Calculated properties

1. Bi2AgK2Cs3 (R-3m, rhombohedral): r2SCAN+rVV10 bismuth 6s occupation number per atom 1.8, centre of gravity of the occupied Bi 6s states with respect to the top of the valence band -9.36 eV, bismuth 6p occupation number per atom 4.6, centre of gravity of the occupied Bi 6p states with respect to the top of the valence band -0.62 eV
2. Gd3LaO4Br4 (Amm2, orthorhombic): r2SCAN+rVV10 gadolinium 4f occupation number per atom 7.1, centre of gravity of the occupied Gd 4f states with respect to the top of the valence band -2.68 eV, oxygen 2p occupation number per atom 4.8, centre of gravity of the occupied O 2p states with respect to the top of the valence band -1.84 eV, bromine 4p occupation number per atom 5.4, centre of gravity of the occupied Br 4p states with respect to the top of the valence band -1.49 eV
3. Y3Au3Zn8 (C2/m): r2SCAN meta-GGA yttrium 4d occupation number per atom 2.6, occupied Y 4d band centre relative to E_F -2.37 eV, gold 5d occupation number per atom 9.7, occupied Au 5d band centre relative to E_F -5.13 eV, zinc 3d occupation number per atom 10, occupied Zn 3d band centre relative to E_F -7.54 eV
4. GaCrRu2 (Fm-3m, cubic): r2SCAN meta-GGA ruthenium 4d occupation number per atom 7.4, occupied Ru 4d band centre relative to E_F -2.37 eV, chromium 3d occupation number per atom 4.8, occupied Cr 3d band centre relative to E_F -2.01 eV, gallium 4s occupation number per atom 1.1, occupied Ga 4s band centre relative to E_F -6.93 eV